{"formula": "gas-phase insertion MoCp2Cl2 + SiCl2 → Mo(SiCl3)Cp2Cl", "xc": "transition-state theory with Eckart tunneling on r2SCAN-D4//ωB97X-D3(BJ)", "remark": "the same calculation in ωB97M-V missed its lab check on rates; spin-contaminated; may be far slower at low pressure", "log10(k∞/cm³ molecule⁻¹ s⁻¹) at 100 °C": -14.3, "log10(k∞/cm³ molecule⁻¹ s⁻¹) at 200 °C": -14.7, "log10(k∞/cm³ molecule⁻¹ s⁻¹) at 300 °C": -15.0, "log10(k∞/cm³ molecule⁻¹ s⁻¹) at 400 °C": -15.1}
{"formula": "In₂O₃ in the amorphous state", "case": "O atom (bonded to 4 In; 3.50 Å from the defect) (the higher in shift of 2 such) at an O vacancy (charge +2; the missing O was bonded to 3 In; nearest metals In at 2.2 Å, In at 2.3 Å, In at 2.4 Å, In at 3.1 Å and In at 3.2 Å)", "xc": "r2SCAN", "remark": "not checked against measurements; a learned potential made the glass; without the cell's charged background, about 0.2 eV higher per unit of positive charge; with the core hole its sign may differ", "initial-state oxygen 1s core-electron binding energy minus its mean value in the film without defects [eV]": 0.12, "O 1s binding energy shift in the initial-state approximation, relative to the same atom without the defect [eV]": -0.09}
{"formula": "wurtzite GaN", "sg": "P63mc", "case": "Ag on Ga's site, charge +1, spin 3/2, about C3v symmetry, nucleus: Ga with 4 N at 1.93 to 1.95 Å, 3.24 Å from the atom with the most spin, mean of 6 alike", "xc": "PBEsol on HSE06 geometries", "⁶⁹Ga quadrupole coupling constant [MHz]": 7.58, "Voronoi spin population of the atom [electrons]": 0.004}
{"formula": "isolated Sn adatom on the clean, Ti-terminated TiN(111) surface", "xc": "transition-state theory on RPBE with rev-vdW-DF2's prefactor", "remark": "the same calculation in r2SCAN+rVV10 missed its lab check on barriers; the program warned about an electronic state; the slab's magnetism may be an artefact; only a scale, as the barrier is under 3 kT", "rate constant k_hop(250 °C) per path, easiest direction [s⁻¹]": 1.5e+11, "rate constant k_hop(400 °C) per path, easiest direction [s⁻¹]": 2.5e+11}
{"formula": "α-quartz SiO2", "sg": "P3221", "case": "Mg on Si's site next to S on O's site, charge -1, spin 1/2, about C1 symmetry, nucleus: S with 1 Si at 2.08 Å and 1 Mg at 2.53 Å, part of the defect and with the most spin", "xc": "DD-PBE0 on HSE06 geometries", "Voronoi spin population of the atom [electrons]": 0.819}
{"formula": "gas-phase reaction HfCpCl3 + Si(OH)(OSiH3)3 → Hf(OH)Cl3 + Si(OSiH3)3(cyclo[CHCHCHCHCH])", "case": "second reactant: a molecular model of a lone silanol; surface modeled: silica", "xc": "transition-state theory with Eckart tunneling on ωB97M-V//ωB97X-D3(BJ)", "remark": "not checked against measurements; another of the model's groups binds in the highest saddle, which may lie too low", "log10(k∞/cm³ molecule⁻¹ s⁻¹) at 100 °C": -34.8, "log10(k∞/cm³ molecule⁻¹ s⁻¹) at 200 °C": -31.4, "log10(k∞/cm³ molecule⁻¹ s⁻¹) at 300 °C": -29.2, "log10(k∞/cm³ molecule⁻¹ s⁻¹) at 400 °C": -27.6}
{"formula": "bare (0001) surface of α-Al₂O₃", "case": "surface Al atom (bonded to 3 O, and to F of the adsorbate; 0.2 Å above the adsorbate-free surface's top heavy atom) beside intact adsorbed CH3F, surface coverage 0.73 nm⁻²", "xc": "HSE06 ΔSCF on r2SCAN+rVV10 geometries", "remark": "its lab check passed, but had no case like this; its calibration, in a metal, may not carry over", "BE(Al 2p3/2) relative to E_vac of the surface prior to adsorption (single-line experimental calibration) [eV]": 78.85}
{"formula": "gaseous MoO2ClI", "case": "name: chloroiododioxomolybdenum", "xc": "binary-encounter-Bethe (BEB) theory on G0W0 levels//ωB97X-D3(BJ)", "remark": "not checked against measurements", "peak total electron-impact ionisation cross-section [Å²]": 15.2, "electron energy at the ionization cross section maximum [eV]": 74}
{"formula": "C-doped cubic BN (F-43m) with 1.56% of the B sites substituted (1.3×10²¹ cm⁻³)", "case": "neutral dopants in a periodic supercell, lattice constants fixed at the undoped r2SCAN values, 3m site symmetry, without SOC", "xc": "r2SCAN", "remark": "not checked against measurements", "C character at the bottom of the conduction band [%]": 4.8, "conduction band edge spin splitting (minority minus majority) [eV]": -0.143}
{"formula": "Ru(0001) (clean)", "case": "band of the in-plane vibration of H bonded to three Ru (the 3rd highest in wavenumber of 3 such; 2 modes per cell) at the reacting site after the step SiH2Cl* → SiH2* + Cl* (earlier: SiH2Cl2 dissociates at its bond to Cl), simulation cell of 1.0 nm²", "xc": "PBEsol", "remark": "not checked against measurements; two H had left the Si atom beforehand, which the equation doesn't show; the product may have lower forms", "per-cell infrared absorption intensity for light polarized normal to the surface [km/mol]": 0.2}
{"formula": "reactant complex of the gas-phase addition Mo((CH3)3CN)2Cl2 + NH3 → Mo((CH3)3CNH)((CH3)3CN)(NH2)Cl2", "case": "singlet state", "xc": "ωB97X-D3(BJ)", "S − S(separated reactants) at 298 K and 1 bar [J/(mol K)]": -147.0, "net Hirshfeld charge on the first reactant moiety [e]": -0.22}
{"formula": "aqueous Ti(OH)F₂-OTi(OH)₃ + HF + H₃O⁺ reaction (Ti–O cleavage, TiO₂ cluster model)", "case": "reactants plus 3 explicit H2O, preformed etchant complex conc. 1 M, incoming group attaches to the metal first", "xc": "ωB97M-V/C-PCM//B3LYP-D4", "remark": "this method missed its lab check; the metal has fewer neighbors than in many solids, so may react far more easily than its film; the metal may hold too few waters; ωB97M-V's barriers on metals are below measured ones; forms with a further bridge, which can be much lower, were left out", "effective activation Gibbs energy at 25 °C (maximum rise above the lowest preceding minimum, reactants included) [kJ/mol]": 63.7, "log₁₀(k_TST/s⁻¹) per bond (25 °C, [preassociated etchant] = 1 M)": 1.6}
{"formula": "tetragonal Hf₀.₅Zr₀.₅O₂:Mg,Nb (P42/nmc, 6.25% Mg and 12.5% Nb relative to all cations)", "case": "fully relaxed, single Hf₁₃Zr₁₃Nb₄Mg₂O₆₄ SQS", "xc": "r2SCAN+rVV10", "remark": "the tetragonal cell is distorted, and is tetragonal only on average", "Born effective charge Z* of Nb (average) [e]": 6.23, "Born effective charge Z* of Hf (average) [e]": 5.32, "Born effective charge Z* of Zr (average) [e]": 5.38, "Born effective charge Z* of Mg (average) [e]": 2.34, "Born effective charge Z* of O (average) [e]": -2.64}
{"formula": "fluorinated monoclinic HfO₂(001) surface with 7.6 bridging F atoms per nm²", "case": "C atom (bonded to H and 2 O) of intact adsorbed HCOOH, surface coverage 0.95 nm⁻²", "xc": "PBEsol ΔSCF on r2SCAN+rVV10 geometries", "remark": "not checked against measurements; one of several forms of this termination; the surface is metastable, as it has a lower form; less sure, as electrons probably drifted into a level that the hole pulls down", "C 1s BE relative to that of C coordinated to H and 2 O in HCOOH vapor [eV]": -0.55}
{"formula": "TiSi₂O₆ in the amorphous state", "case": "one He atom, at one cell's bottleneck, in a ring of 3 Ti, 3 Si and 6 O atoms, centred 2.24 Å from the nearest atom of the undisturbed glass, closest contact He to O 2.38 Å", "xc": "rev-vdW-DF2 on r2SCAN+rVV10 geometries", "remark": "not checked against measurements; a learned potential made the glass", "energy barrier for permeation from the gas phase to the highest saddle point on the most favourable path through the glass [eV]": 0.33, "activation energy for diffusion, from the most stable site to the top of the easiest path through the glass [eV]": 0.39}
{"formula": "half-cell reaction [MoO₃F(H₂O)]⁻(aq) + H₂O + H⁺(aq) + e⁻ ⇌ [MoOF(OH)₃(H₂O)]⁻(aq) in water", "xc": "ωB97M-V/C-PCM//B3LYP-D4 with no outer waters", "remark": "the same calculation in ωB97M-V/SMD missed its lab check", "standard reduction potential E° versus the standard hydrogen electrode [V]": 0.16}
{"formula": "monoclinic ZrO2", "sg": "P21/c", "case": "Sc on Zr's site next to a vacancy of O, in its lowest form at each charge", "xc": "DD-r2SCAN", "remark": "not checked against measurements", "lowest diagonal component of the elastic dipole tensor in its principal axes, for charge state -1 and a Fermi level at the valence band edge (positive if it swells the crystal) [eV]": -4.1, "intermediate principal double-force moment of the defect (elastic dipole, positive = expansive), charge -1, Fermi level at the top of the valence band [eV]": -1.8, "maximum eigenvalue of the elastic dipole tensor Pij for q = -1 and EF = E_VBM (positive = expansive) [eV]": 3.0}
{"formula": "tetragonal P4mm PbZr₀.₅Ti₀.₅O₃(001) ferroelectric capacitor with V(001) electrodes under short-circuit boundary conditions", "case": "17 cation planes thick, ending in PbO, ordered alloy, bcc V strained to fit the film, single domain, planes counted from the interface that the polarization points away from", "xc": "r2SCAN+rVV10", "remark": "not checked against measurements; the electrode is strained by up to 5.3%; an interface reacted", "layer-resolved out-of-plane cation–anion polar shift (cation layer 7) [Å]": 0.47, "layer-resolved out-of-plane cation–anion polar shift (cation layer 8) [Å]": 0.35, "layer-resolved out-of-plane cation–anion polar shift (cation layer 9) [Å]": 0.47, "layer-resolved out-of-plane cation–anion polar shift (cation layer 10) [Å]": 0.35, "layer-resolved out-of-plane cation–anion polar shift (cation layer 11) [Å]": 0.47, "layer-resolved out-of-plane cation–anion polar shift (cation layer 12) [Å]": 0.35}
{"formula": "non-crystalline In-Ga oxide of metal composition In:Ga = 2:1", "case": "In atom (with a share of the trapped electrons; neighbours O at 2.05, 2.09, 2.15 and 2.23 Å; nearest metal In at 2.91 Å; 2.16 Å from the defect) at an O vacancy with one H 2.6 Å away (charge -1; as H on metal; the missing O was bonded to 3 In and 1 Ga; the metals nearest to the vacant site are In at 1.7 Å, Ga at 2.2 Å, In at 2.2 Å, Ga at 2.5 Å and Ga at 3.5 Å)", "xc": "LAK ΔSCF on r2SCAN geometries", "remark": "not checked against measurements; a learned potential made the glass; metals trap two of the electrons, and in HSE06 such forms are almost never as stable as charge +1; without the cell's charged background, about 0.2 eV higher per unit of positive charge", "core-electron binding energy shift ΔCEBE of In 3d from the In mean in the defect-free film [eV]": -0.51}
{"formula": "amorphous 4:1:1 indium-gallium-zinc oxide", "case": "O atom (bonded to 3 In and 1 Zn at 2.00 to 2.17 Å), melt-quench model no. 6, without defects", "xc": "LAK on r2SCAN geometries", "remark": "such values missed their lab check; a learned potential made the glass", "electric quadrupole coupling constant C_Q of the O-17 nucleus [MHz]": 1.86}
{"formula": "reaction SiH₂(CH₃)(N(CH₃)₂) + H₂ → SiH₃N(CH₃)₂ + CH₄ in the gas phase", "xc": "r2SCAN-D4//ωB97X-D3(BJ)", "enthalpy of reaction at 298 K [kJ/mol]": -8.6}
{"formula": "anatase TiO₂ (I41/amd) doped with H on 1.56% of the O sites (9.1×10²⁰ cm⁻³)", "case": "without spin-orbit coupling, periodic arrangement of neutral dopant atoms, undoped bulk r2SCAN cell dimensions", "xc": "TASK on r2SCAN geometries", "remark": "not checked against measurements", "EF − E_CBM [eV]": 0.289}
{"formula": "Co(0001) (clean surface)", "case": "C atom (bonded to H and 2 C, and to 3 Co of the surface) of intact adsorbed Pt(MeCp)Me3, surface coverage 1.19 nm⁻²", "xc": "PBEsol ΔSCF on r2SCAN+rVV10 geometries", "remark": "its lab check passed, but had no case like this; at best metastable, as a reacted form is lower", "C 1s binding energy (referenced to the Fermi level, calibrated to one measured line) [eV]": 285.36}
{"formula": "breakdown of surface-bound CH₃NH₂ to adsorbed CH₃ and NH₂ fragments on (010)-oriented ScSi (Sc/Si surface termination, unit cell edges c < a < b)", "xc": "RPBE//rev-vdW-DF2", "remark": "not checked against measurements", "reaction energy at infinite separation of the adsorbed species [eV]": -1.04}
{"formula": "amorphous 2:1:3 indium-gallium-zinc oxide", "case": "O atom (bonded to 3 In and 2 Zn at 2.09 to 2.38 Å), melt-quench model no. 6, without defects", "xc": "LAK on r2SCAN geometries", "remark": "such values missed their lab check; a learned potential made the glass", "electric quadrupole coupling constant C_Q of the O-17 nucleus [MHz]": -2.28}
{"formula": "formation of Ni(PF₃)₃* and PF₃* from Ni(PF₃)₄* on the Ni/Si-terminated (111) facet of NiSi already carrying 2.6 Si adatoms per nm²", "case": "A = 1.54 nm²", "xc": "harmonic transition-state theory on optB88-vdW//rev-vdW-DF2", "remark": "the same calculation in rev-vdW-DF2 missed its lab check on clean surfaces' barriers; may be too fast, as any rise to the separated fragments isn't counted", "decadic logarithm of the forward rate coefficient in s⁻¹ at 200 °C": 3.6, "decadic logarithm of the forward rate coefficient in s⁻¹ at 300 °C": 5.2, "decadic logarithm of the forward rate coefficient in s⁻¹ at 400 °C": 6.4, "log10 of the reactive uptake coefficient per gas-surface collision at T = 300 °C": -5.6}
{"formula": "amorphous In-Ga-Zn oxide (In:Ga:Zn = 1:3:6)", "case": "H atom (neighbours Zn at 1.63 Å (which has 2 O), Zn at 1.69 Å (3 O); nearest O at 2.59 and 2.66 Å) at an O vacancy holding one H (charge 0; as H on metal; the missing O was bonded to 1 Ga and 3 Zn; nearest metals Zn at 1.6 Å, Ga at 1.8 Å, Zn at 2.2 Å, Zn at 2.7 Å and Zn at 3.5 Å)", "xc": "LAK on r2SCAN geometries", "remark": "not checked against measurements; a learned potential made the glass; this form is never the stable one in HSE06", "A_iso(¹H) [MHz]": 151, "¹H HFCC (smallest-magnitude principal component) [MHz]": 147, "principal value of A(¹H) with the second-largest magnitude [MHz]": 149, "principal hyperfine parameter Aii of ¹H (largest in magnitude) [MHz]": 155}
{"formula": "amorphous InGaZnO₄ surface with OH at an areal density of 6.9 nm⁻²", "case": "surface Ga atom (bonded to 3 O, and to O of the adsorbate; 0.9 Å below the adsorbate-free surface's top heavy atom) beside the adsorbed product of the step O-H* + O-AlMe(OiPr)* → (O)2Al(OiPr)* + CH4 (earlier: AlMe2(OiPr) monomer binds at O-H and loses Me as CH4), surface coverage 0.86 nm⁻²", "xc": "HSE06 ΔSCF on r2SCAN+rVV10 geometries", "remark": "its lab check passed, but had no case like this; one small patch, and a learned potential made the glass; the surface is metastable, as it has a lower form; the product may have lower forms", "XPS chemical shift of Ga 2p3/2 from the substrate component [eV]": 1.04}
{"formula": "amorphous 3:1:1 indium-gallium-zinc oxide", "case": "O atom (neighbours In at 2.11 Å (which has 5 O), In at 2.13 Å (6 O), In at 2.24 Å (5 O), In at 2.45 Å (7 O); 2.63 Å from the defect) at interstitial H (charge -1; as H on metal; nearest metals Zn at 1.6 Å, In at 2.0 Å, In at 2.7 Å, Ga at 3.1 Å and In at 3.4 Å)", "xc": "r2SCAN ΔSCF", "remark": "not checked against measurements; a learned potential made the glass; usually not the lowest form at this charge; without the cell's charged background, about 0.2 eV higher per unit of positive charge", "core-electron binding energy shift ΔCEBE of O 1s from the O mean in the defect-free film [eV]": -0.40}
{"formula": "non-crystalline Ga-Zn oxide of metal composition Ga:Zn = 1:5", "case": "Zn atom (bonded to 3 O; to 4 O without the defect; 2.98 Å from the defect) at interstitial H (charge -1; as a hydroxyl; nearest metals Zn at 2.4 Å, Zn at 2.4 Å, Zn at 2.5 Å, Ga at 2.6 Å and Zn at 2.8 Å)", "xc": "HSE06 on r2SCAN geometries", "remark": "such values missed their lab check; a learned potential made the glass; metals trap two of the electrons, and in HSE06 such forms are almost never as stable as charge +1", "electric quadrupole interaction constant C_Q(⁶⁷Zn) [MHz]": -21.3}
{"formula": "water attack on Si(OH)₃-OH with Si–O bond rupture under aqueous conditions", "case": "1 further explicit water, in pure water, an alternative to the lowest path found, associative path", "xc": "DLPNO-CCSD(T)/CBS//B3LYP-D4 plus ωB97M-V/SMD solvation", "remark": "this method missed its lab check", "effective activation Gibbs energy at 25 °C (maximum rise above the lowest preceding minimum, reactants included) [kJ/mol]": 115.3}
{"formula": "CaMgSi₂O₆ in the amorphous state", "case": "reaction Si-O + HF → Si-F + H-O of one molecule with one Si-O bond, at a representative 1.67 Å Si–O bond, with the attacked Si coordinated by 4 O, and the leaving O by 2 Si and 1 Ca at 88° and 111° to that bond", "xc": "r2SCAN+rVV10", "remark": "a learned potential made the glass; other bonds change too; rough, as the saddle's unstable mode wasn't resolved", "ZPE correction to the barrier measured from the separated reactants (free gas and empty glass) [eV]": 0.08}